- Zr₃FeRh₂ in P4/mmm: r2SCAN bulk modulus 153 GPa
- weberite-type La₃NbO₇ in Pnma: r2SCAN bulk modulus 111 GPa
- LaY₂Sn in Cmcm: r2SCAN bulk modulus 49 GPa
- CaNi₄C in P6/mmm: r2SCAN bulk modulus 148 GPa
- WPt₆In in P4/mmm: r2SCAN bulk modulus 245 GPa
- Ca₃AlO in Pm-3m: r2SCAN bulk modulus 55 GPa
- HfAu₃ in Pmmn: r2SCAN bulk modulus 168 GPa
- Hf8Pd3In in P4/mmm: r2SCAN bulk modulus 132 GPa
- Sr₇SnP₆ in Ibam: r2SCAN+rVV10 bulk modulus 42 GPa
- SrNiRuGe₂ in I-4m2: r2SCAN bulk modulus 82 GPa
- Sr₃Cu₈Sn₄ in P6₃mc: r2SCAN bulk modulus 68 GPa
- MgSc₂Zr₃N₆ in C2/m: r2SCAN bulk modulus 223 GPa
- Y4Ga2N in I4/mmm: r2SCAN bulk modulus 78 GPa
- Y2MgCrO6 in P-1: r2SCAN+U bulk modulus 165 GPa
- Y₂IrSn₄ in Amm2: r2SCAN bulk modulus 76 GPa
- Ba₂AuZrS₅ in Cmc2₁: r2SCAN+rVV10 bulk modulus 50 GPa
- Ca₂RhCu₃Ga₄ in P-4m2: r2SCAN bulk modulus 87 GPa
- Zr₈VSn₂ in Immm: r2SCAN bulk modulus 98 GPa
- HgSO₄ in Pmn2₁: r2SCAN bulk modulus 71 GPa
- BaAg₆Bi₂ in P4/mmm: r2SCAN+rVV10 bulk modulus 59 GPa
- Ba₂AuSe in Cmcm: r2SCAN+rVV10 bulk modulus 35 GPa
- OsOF4 in P21/c: r2SCAN+rVV10 bulk modulus 20 GPa
- VPd6Pt2 in Fmmm: r2SCAN bulk modulus 211 GPa
- Sc3Cu4Ge2Si2 in Immm: r2SCAN bulk modulus 124 GPa